Simulation summary

WC predicts that Cs2TeO2F4 (I4/mmm) (under 4 GPa pressure) has a calculated band gap E_g of 3.36 eV.

HSE06 hybrid DFT gives digallium tetrabromide (C2/m) (under 6 GPa pressure) a calculated band gap E_g of 3.48 eV.